Calculated properties

According to r2SCAN, the Ir8 Ru1 (110) surface (I4/mmm, no. 139) (22.9 Å thick film) has a density of electronic states g(E) within roughly 0.2 eV on either side of the Fermi level of 0.885 states/eV per atom.

At the sX-LDA level, the H1 Hf1 N1 (110) surface (F-43m, no. 216) (7.0 Å thick film) shows an electron affinity χ of 2.7 eV.

At the HSE06+D3(BJ) level, an As_Se center (6-fold site) in Sc2 Se3 (R-3m, no. 166) (substituted fraction x = 1/21) (remark: doubtful: it includes the strain energy of another functional's geometry) shows a substitution energy of 2.3 eV.

At the r²SCAN+SOC level, a neutral S_C center in C2 In1 S1 Zr4 (P-6m2, no. 187) (supercell of 32 atoms) shows a density of electronic states g(E) within roughly 0.4 eV on either side of the Fermi level of 0.273 states/eV per atom.

According to LDA, Ag6 Cu1 (R-3, no. 148) has a density of electronic states g(E) within roughly 0.2 eV on either side of the Fermi level of 0.262 states/eV per atom.

At the PET-MAD-S 1.6 (machine-learned potential) level, the (001) surface of AgZn4 (C2/m) (11.0 Å film) shows a specific surface energy of 0.9 J/m².

According to PBEsol, an Ag_V center in B2 VRu (substituted fraction x = 1/16) has a substitution energy of 0.8 eV.

According to HSE06, the Cd1 Se2 Te2 Zn3 (010) surface (Cm, no. 8) (6.3 Å thick film) has a mean NN distance of 2.491 Å, a height difference between the highest and lowest nuclei in the film of 4.750 Å and a minimum nearest-neighbour distance of 2.385 Å.

According to HSE06, Al3 Ca2 Ge2 Pd1 Sr1 (Amm2, no. 38) has a density of electronic states g(E) within roughly 0.4 eV on either side of the Fermi level of 0.343 states/eV per atom, a G_VRH of 47.58 GPa, a Young's modulus (Voigt–Reuss–Hill average) of 114.6 GPa, a Γ-point frequency of the computational cell's topmost phonon branch of 306.3 cm^-1, a mixing enthalpy with respect to P-62m Ca3PdAl3Ge2 and P-62m Sr3PdAl3Ge2 of 5.770 meV atom⁻¹ and a Poisson's ratio (Voigt–Reuss–Hill average) of 0.205.

According to LDA, MnGeO3 (C2/c) (remark: not the ground state) has a computed band gap of 0.3 eV.

At the PBEsol level, the F1 O1 V1 (001) surface (P41212, no. 92) (9.1 Å thick film) shows a specific surface energy of 1.3 J/m².

According to PBEsol, a neutral V_Hf center (site 1 of 3) in Ga6 Hf5 (Cmmm, no. 65) (supercell of 44 atoms) has a density of electronic states g(E) within roughly 0.4 eV on either side of the Fermi level of 0.526 states/eV per atom.

At the r2SCAN level, a neutral v_N center (site 3 of 4) in C2 Hf5 N4 V1 (P3m1, no. 156) (supercell of 48 atoms) (remark: doubtful: the cells may differ in a second way, such as a distortion that only some of them made, so their differences needn't come from the stated change) shows a density of electronic states g(E) within roughly 0.4 eV on either side of the Fermi level of 0.291 states/eV per atom.

At the r²SCAN+D3(BJ)+SOC level, H2 Hf2 Pd1 (I4/mmm, no. 139) shows a density of electronic states g(E) within roughly 0.4 eV on either side of the Fermi level of 0.578 states/eV per atom.

According to PET-OMAD-S (machine-learned potential), Cu2BSe3 (Cmc21) has a lowest zone-center optical phonon frequency (negative if imaginary) of 62.64 cm^-1.

According to r2SCAN, a neutral V_P center (site 2 of 6) in Al1 As1 In6 P6 (R3m, no. 160) (42-atom supercell, elemental reference states) has a ΔE_f of 2.8 eV.

At the PBEsol+DMFT level, Ba1 F1 O4 Ru1 (C2/m, no. 12) shows a largest long-lived d-shell local moment in the paramagnetic state of 0.553 Bohr magnetons and a maximum instantaneous local moment of a d shell of 1.721 Bohr magnetons.

At the r2SCAN level, a neutral C_i center in As1 Sc2 (P-62m, no. 189) (supercell of 27 atoms) shows a density of electronic states g(E) within roughly 0.4 eV on either side of the Fermi level of 0.883 states/eV per atom.

At the mBEEF level, the Ru1 V3 (110) surface (Fm-3m, no. 225) (10.4 Å thick film) (remark: doubtful: it includes the strain energy of another functional's geometry) shows a specific surface energy of 2.9 J/m².

At the RPA@r²SCAN level, B2AsP (Pmc21) shows a mixing enthalpy with respect to P63mc BP and P63mc BAs of 10.99 meV atom⁻¹.

At the PBEsol level, Al3 Ni1 Rh1 Ru1 (P4mm, no. 99) shows a density of electronic states g(E) within roughly 0.4 eV on either side of the Fermi level of 0.329 states/eV per atom.

According to HSE06, the (010) surface of CsTlF2 (C2/m) (8.3 Å film) has a computed band gap of 4.9 eV.

At the MACE-MPA-0 (machine-learned potential) level, Pd8Si2S (C2/m) (remark: doubtful: it relaxed to a cell whose proportions differ from the given one's by over 8%) shows a G_VRH of 35.94 GPa, a Young's modulus (Voigt–Reuss–Hill average) of 98.89 GPa, a Poisson's ratio (Voigt–Reuss–Hill average) of 0.376, a longitudinal sound velocity v_l (polycrystalline) of 4.358 km s⁻¹, a polycrystalline shear wave velocity of 1.946 km s⁻¹ and a Debye temperature from elastic constants of 265.4 K.

At the HISS level, the 1T-PdSe2 (11-20) surface (5.6 Å thick film) (remark: doubtful: it includes the strain energy of another functional's geometry) shows a specific surface energy of 0.8 J/m².

At the r²SCAN+D3(BJ) level, the Al2 In1 N3 (010) surface (Cc, no. 9) (4.9 Å thick film) shows a computed minimum direct band gap of 1.160 eV.

According to HSE06, a Ta_W center (site 1 of 3) in Nb1 Se6 Te2 W3 (Pm, no. 6) (substituted fraction x = 1/6) has a density of electronic states g(E) within roughly 0.4 eV on either side of the Fermi level of 0.316 states/eV per atom.

At the PBEsol+DMFT level, O substituting for C (site 4 of 6) in Ti2Ta2AlC3 (P3m1) (4.17% O) shows a largest long-lived d-shell local moment in the paramagnetic state of 0.084 Bohr magnetons and a maximum instantaneous local moment of a d shell of 1.553 Bohr magnetons.

According to r²SCAN+rVV10, the P1 S4 Sr1 (010) surface (P-1, no. 2) (12.7 Å thick film) has a specific surface energy of 0.3 J/m².

According to PBEsol, ordered Hf0.2Zr0.8Zn (P4/mmm, no. 123) has a volume per atom of 18 Å^3/atom.

At the r2SCAN level, a neutral V_Pd center in Pd1 Sb2 U1 (P4/nmm, no. 129) (supercell of 32 atoms) shows a spin polarization near the Fermi level of 1.38 %, a total magnetic moment per cell of 0.395 Bohr magnetons and a largest local spin magnetic moment μ_spin of 2.290 Bohr magnetons.

According to PET-MAD-S 1.6 (machine-learned potential), Cu2HgGeS3Te (Cm) has a ΔE_f of -0.3 eV/atom.

At the r²SCAN+SOC level, the (100) surface of CaAu2GaAl (I-4m2) (8.3 Å film) shows an E_vac − E_F of 4.0 eV.